Simulation summary

With DFT (r2SCAN), we obtain for Sc2PtSi (space group Amm2) a mass density of 6.99 g/cc, an energy relative to competing phases of 12 meV atom⁻¹, a cohesive energy of the solid of 5.69 eV per atom and an electronic DOS g(E_F) of 0.45 per eV per atom.
When AlAsO4 (alarsite, P3121) is measured, the density is 3.32 g/cm³. Calculations on AlAsO₄ (space group #82) with DFT (r2SCAN) yield a mass density of 2.82 g/cc, an energy relative to competing phases of 12 meV atom⁻¹ and a cohesive energy of the solid of 5.10 eV per atom.
Calculations on NiAlSi (space group F-43m) with DFT (r2SCAN) yield a mass density of 4.59 g/cc, an energy relative to competing phases of -9 meV atom⁻¹, a cohesive energy of the solid of 4.83 eV per atom and an electronic DOS g(E_F) of 0.33 per eV per atom.
Calculations on Hf₂In₂AlC₄ (hafnium indium aluminum carbide) (space group #194) with DFT (r2SCAN) yield a mass density of 8.77 g/cc, a cohesive energy of the solid of 5.79 eV per atom and an electronic DOS g(E_F) of 0.208 per eV per atom.
As measured, CdTe (P63mc) has a density of 5.9 g/cm³ (wurtzite, 300 K). As measured, CdTe (ZnS type, F-43m) has a cohesive energy of 99 kcal/mol, or 2.15 eV per atom (atomization enthalpy at 298 K, thermochemical cycle). With DFT (r2SCAN), we obtain for wurtzite CdTe (space group #186) a mass density of 5.66 g/cc, an energy relative to competing phases of -333 meV atom⁻¹ and a cohesive energy of the solid of 2.24 eV per atom.
With DFT (r2SCAN), we obtain for ordered Hf₀.₂₅Ti₀.₇₅N (space group #221) a mass density of 7.76 g/cc, a cohesive energy of the solid of 6.85 eV per atom and an electronic DOS g(E_F) of 0.408 per eV per atom.
With r2SCAN+rVV10, we obtain for SrCoGe3 (space group I4mm) a mass density of 6.53 g/cc, an energy relative to competing phases of 30 meV atom⁻¹, a cohesive energy of the solid of 4.20 eV per atom and an electronic DOS g(E_F) of 0.38 per eV per atom.
Calculations on the Y-Pd-Zn compound Y₂Pd₄Zn₃ (space group #64) with DFT (r2SCAN) yield a mass density of 8.41 g/cc, an energy relative to competing phases of 10 meV atom⁻¹, a cohesive energy of the solid of 3.99 eV per atom and an electronic DOS g(E_F) of 0.38 per eV per atom.
Calculations on Hf₃SnN₂ (hafnium tin nitride) (space group #194) with DFT (r2SCAN) yield a mass density of 12.73 g/cc, an energy relative to competing phases of 51 meV atom⁻¹, a cohesive energy of the solid of 6.73 eV per atom and an electronic DOS g(E_F) of 0.25 per eV per atom.
With DFT (r2SCAN), we obtain for Ba24AuMo7O48 (space group P-1) a mass density of 6.32 g/cc, an energy relative to competing phases of 19 meV atom⁻¹ and a cohesive energy of the solid of 5.55 eV per atom.
With DFT (r2SCAN), we obtain for Sr₃Rh₂O₇ (strontium rhodium oxide) (space group #68) a mass density of 6.15 g/cc, an energy relative to competing phases of 10 meV atom⁻¹, a cohesive energy of the solid of 5.05 eV per atom and an electronic DOS g(E_F) of 0.37 per eV per atom.
In experiments on CuAlTe2 (I-42d), the density is 5.5 g/cm³ (chalcopyrite). Calculations on CuAlTe2 (space group I-42d) with r2SCAN+rVV10 yield a mass density of 5.30 g/cc, an energy relative to competing phases of -33 meV atom⁻¹ and a cohesive energy of the solid of 3.60 eV per atom.
Calculations on LaAg₂Si₂ (lanthanum silver silicide) (space group #139) with DFT (PBEsol) yield a mass density of 7.15 g/cc, an energy relative to competing phases of -39 meV atom⁻¹ and an electronic DOS g(E_F) of 0.27 per eV per atom.
Calculations on Ca₂As (calcium arsenide) (space group #166) with optB86b-vdW yield a mass density of 2.45 g/cc, an energy relative to competing phases of 181 meV atom⁻¹ and an electronic DOS g(E_F) of 0.93 per eV per atom.
In the lab, GaAsO4 (P3121) shows a density of 4.2 g/cm³ (hexagonal). Calculations on α-quartz-type GaAsO₄ with DFT (r2SCAN) yield a mass density of 4.19 g/cc and a cohesive energy of the solid of 4.50 eV per atom.
Measurements on CaAl2O4 (orthorhombic) find a density of 2.98 g/cm³ (single crystal). Calculations on calcium ferrite-type CaAl2O4 (space group Pnma) with DFT (r2SCAN) yield a mass density of 3.99 g/cc, an energy relative to competing phases of 31 meV atom⁻¹ and a cohesive energy of the solid of 6.24 eV per atom.
Calculations on YInSe3 (space group R3m) with rev-vdW-DF2 yield a mass density of 5.09 g/cc and an energy relative to competing phases of 28 meV atom⁻¹.
Calculations on MgPdTe (magnesium palladium telluride) (space group #216) with DFT (r2SCAN) yield a mass density of 6.67 g/cc, an energy relative to competing phases of 38 meV atom⁻¹, a cohesive energy of the solid of 3.44 eV per atom and an electronic DOS g(E_F) of 0.03 per eV per atom.
With DFT (r2SCAN), we obtain for LaMgH₅ (lanthanum magnesium hydride) (space group #63) a mass density of 4.04 g/cc, an energy relative to competing phases of 19 meV atom⁻¹ and a cohesive energy of the solid of 2.96 eV per atom.
Calculations on chalcopyrite MgSiAs₂ (space group #122) with r2SCAN+rVV10 yield a mass density of 3.62 g/cc, an energy relative to competing phases of -21 meV atom⁻¹ and a cohesive energy of the solid of 3.60 eV per atom.
With r2SCAN+rVV10, we obtain for Ag₃BiTe₄ (silver bismuth telluride) (space group #160) a mass density of 6.97 g/cc, an energy relative to competing phases of 85 meV atom⁻¹, a cohesive energy of the solid of 2.80 eV per atom and an electronic DOS g(E_F) of 0.22 per eV per atom.
Calculations on Na4MnO4 (space group P-1) with r2SCAN+U yield a mass density of 2.93 g/cc and an energy relative to competing phases of 27 meV atom⁻¹.
With r2SCAN+rVV10, we obtain for AgZn₂InPo₄ (space group #121) a mass density of 7.30 g/cc and a cohesive energy of the solid of 2.56 eV per atom.
With r2SCAN+rVV10, we obtain for HfMoO4 (space group Cmmm) a mass density of 7.84 g/cc, an energy relative to competing phases of 137 meV atom⁻¹ and a cohesive energy of the solid of 6.89 eV per atom.
Calculations on Gd₃CuO₆ (gadolinium copper oxide) (space group #2) with DFT (r2SCAN) yield a mass density of 7.85 g/cc, an energy relative to competing phases of 14 meV atom⁻¹ and a cohesive energy of the solid of 6.27 eV per atom.
In the lab, CaLa2S4 (I-43d) shows a density of 4.524 g/cm³. With r2SCAN+rVV10, we obtain for CaLa2S4 (space group I-42d) a mass density of 4.56 g/cc, an energy relative to competing phases of 6 meV atom⁻¹ and a cohesive energy of the solid of 5.79 eV per atom.
Experiment gives La2O3 (P-3m1) a density of 6.565 g/cm³ (hexagonal) and a cohesive energy of 7.052 eV per atom (heats of formation). Calculations on A-La₂O₃ with DFT (r2SCAN) yield a mass density of 6.58 g/cc, an energy relative to competing phases of -446 meV atom⁻¹ and a cohesive energy of the solid of 6.96 eV per atom.
Calculations on Fe₄Al₂C (iron aluminum carbide) (space group #141) with DFT (r2SCAN) yield a mass density of 6.06 g/cc, an energy relative to competing phases of 123 meV atom⁻¹, a cohesive energy of the solid of 4.85 eV per atom and an electronic DOS g(E_F) of 0.29 per eV per atom.
Calculations on Mn4Co11Ge5 (space group R-3m) with DFT (r2SCAN) yield a mass density of 8.87 g/cc, an energy relative to competing phases of 3 meV atom⁻¹, a cohesive energy of the solid of 4.42 eV per atom and an electronic DOS g(E_F) of 0.37 per eV per atom.
In experiments on Zr2InN (P63/mmc), the density is 7.53 g/cm³ (theoretical density from lattice parameters). Calculations on Zr2InN (space group P63/mmc) with DFT (r2SCAN) yield a mass density of 7.40 g/cc, an energy relative to competing phases of -18 meV atom⁻¹ and an electronic DOS g(E_F) of 0.40 per eV per atom.
With DFT (r2SCAN), we obtain for the Ca-Ag-Zn compound CaAg₂Zn₃ (space group #65) a mass density of 6.75 g/cc, a cohesive energy of the solid of 2.27 eV per atom and an electronic DOS g(E_F) of 0.437 per eV per atom.
When NdCrO3 (Pnma) is measured, the density is 7.088 g/cm³ (perovskite, from unit-cell volume). Calculations on NdCrO₃ (neodymium chromium oxide) (space group #62) with r2SCAN+U yield a mass density of 7.02 g/cc and an energy relative to competing phases of -118 meV atom⁻¹.